Simulation summary

Crystal & Symmetry & System & Theory & Remark & Phonon frequency f_50 at 50% of the accumulated κ_ph [THz] & Phonon MFP Λ at κ_cum/κ_L = 50% [nm] \\
\hline
3C-SiC & F-43m & O on C's site, charge +1, 1 unpaired electron, no free-carrier scattering, 1e20 defects/cm³, 300 K, relaxation-time approximation & HSE06 (partly with r²SCAN force constants) + T-matrix and Boltzmann transport & the same calculation in r2SCAN missed its lab check on dopants that give free carriers; the defect's scattering is probably a little low; leaves out scattering by the defect's spin or reorientation & 3.6 & 430 \\